DFT results

Ge(100)-(2×1), with one H on each dimer atom, etch step (*Ge)2(*GeH)Ge• + CH2F2(g) → (*Ge)2(*GeH)GeF + CH2F(g) (the dangling bond taking F from CH2F2), 1.28 nm² cell
functional: rev-vdW-DF2//r2SCAN+rVV10
remark: not checked against measurements
reactant adsorption energy (negative if bound): -0.20 eV
reaction energy ΔEr (free reactants → free products): 0.48 eV
energy change on forming the adsorbed products from the separated reactants: 0.26 eV
desorption energy of the gas-phase product: 0.23 eV

6-layer WS₂ stacked AbA CaC AbA CaC AbA BcB from the bottom up, sites labeled bottom to top, uppercase for anions and lowercase for cations
functional: r2SCAN+rVV10
unit-cell parameter frozen at the single-layer value: 3.173 Å
potential step (top vacuum minus bottom vacuum): -54.9 mV
vertical 2D polarization (up is positive): -0.486 pC/m

OsAl in No. 221, freestanding [110]-oriented nanowire, 0.57 nm in diameter,, 8-atom Al₄Os₄ repeat unit, axial transport at 300 K
functional: RPBE on rescaled r2SCAN geometries
remark: not checked against measurements; partly reconstructed from the ideal cut
ballistic conductance at E − EF = -0.2 eV: 2.15 G₀
ballistic conductance at E − EF = -0.1 eV: 2.10 G₀
ballistic conductance at E − EF = +0.1 eV: 1.45 G₀
ballistic conductance at E − EF = +0.2 eV: 3.79 G₀

monolayer CuInP₂Se₆ in the CuInP₂S₆ structure, at -4% biaxial strain, relaxed from a polar start, dipole pointing down
functional: r2SCAN meta-GGA
remark: not checked against measurements
in-plane lattice constant: 6.189 Å
vertical distance between the topmost and bottommost atoms: 3.58 Å
vertical 2D polarization (up is positive): 3.52 pC/m
step in the planar-averaged electrostatic potential, upper vacuum minus lower: 0.397 V
mean in-plane 2D stress (tension > 0): -4.36 N/m

CO2 adsorbed on hydroxylated wurtzite ZnO(0001), with 5.6 bridging OH per nm², coverage 0.92 per nm², intact
functional: r2SCAN+rVV10
remark: the slab has an unscreened polarization field; a bond of the surface opens
q_ads (Bader, net): -0.26 e
vacuum level shift upon adsorption: 1.41 eV

Si dangling bond (backed by three O) with added Cl near the interface of SiO2 on Si0.75Ge0.25(001) strained to Si, in the amorphous SiO₂, 3.6 Å away from interface 2
functional: HSE06 hybrid DFT
remark: one site in one model; the site was built around H, so may be tight; a lower structure may be missing; not checked against measurements
passivation energy referenced to molecular Cl₂ (negative = exothermic, EF at mid-gap of Si₀.₇₅Ge₀.₂₅): -3.61 eV
ΔEr of passivation by HCl releasing 1/2 H₂ (ΔEr < 0 exothermic), EF = midgap of Si₀.₇₅Ge₀.₂₅: -2.64 eV

sinoite (disilicon dinitride oxide), C replacing N neighboring a N-on-O antisite (C_{N}–N_{O}), charge -1, spin 1/2, about C1 symmetry, nucleus: O with 2 Si at 1.62 to 1.63 Å, 2.81 Å from the atom with the most spin
functional: PBEsol on HSE06 geometries
isotropic ¹⁷O HFCC: -6.06 MHz
¹⁷O dipolar hyperfine coupling T (A∥ = a_iso + 2T): -3.58 MHz
quadrupolar coupling constant χ of oxygen-17: -4.76 MHz
Voronoi spin population of the atom: 0.023 electrons

silyl-transfer reaction SiBr₄ + SiH₂Cl₂ → SiHCl₂SiBr₃ + HBr in the gas phase
functional: transition-state theory with Eckart tunneling on ωB97M-V//ωB97X-D3(BJ)
remark: not checked against measurements
log₁₀[k∞(100 °C)/(cm³ molec⁻¹ s⁻¹)]: -51.6
log₁₀[k∞(200 °C)/(cm³ molec⁻¹ s⁻¹)]: -43.7
log₁₀[k∞(300 °C)/(cm³ molec⁻¹ s⁻¹)]: -38.5
log₁₀[k∞(400 °C)/(cm³ molec⁻¹ s⁻¹)]: -34.9

individual Fe atom on the (100) surface of Pd
functional: r2SCAN+rVV10
remark: this method missed its lab check on barriers; the slab's magnetism may be an artefact
adatom migration barrier for hopping in the most favourable direction: 1.154 eV
activation barrier for atomic exchange between the adatom and the surface layer: 0.696 eV

HfZrO4 in Pc, Al on Zr's site next to Sc on Hf's site, polar orthorhombic phase, Hf and Zr in alternate (001) planes, charge -1, spin 1/2, about C1 symmetry, nucleus: Zr with 7 O at 2.01 to 2.41 Å, 2.41 Å from the atom with the most spin
functional: HSE06 hybrid DFT
remark: this charge is never the stable one; the isotropic part is numerically unsure by about 3 MHz; the isotropic part lacks core polarization
smallest-magnitude principal value of the ⁹¹Zr hyperfine tensor: 6.30 MHz
intermediate-magnitude principal value of the ⁹¹Zr hyperfine tensor: 6.78 MHz
largest-magnitude principal value of the ⁹¹Zr hyperfine tensor: 7.30 MHz

V_O with added N near the a-Al₂O₃/a-InGaZnO₄ interface, in the amorphous InGaZnO₄, 0.7 Å away from interface 2
functional: r2SCAN meta-GGA
remark: one site in one model; the glass itself may hold the carrier; the passivant doesn't stay bonded at the defect; includes a wider rearrangement of the stack; an unsure charge correction; its depth differs with its charge; the same calculation in HSE06 missed its lab check
Et − Ev (+5/+1), a-InGaZnO₄: 0.81 eV

TaN (tantalum nitride) in No. 189, I hopping between interstitial positions, at the highest saddle along [001] from the kick-out minimum (I in the N site), I with 6 Ta and 8 N nearest neighbours, displaced Ta host atoms
functional: r2SCAN meta-GGA
I vibrational energy ħω (lowest of three modes, frozen host lattice): 19 meV
I vibrational energy ħω (middle of three modes, frozen host lattice): 29 meV
highest of the three localised-mode energies of iodine (frozen host): 33 meV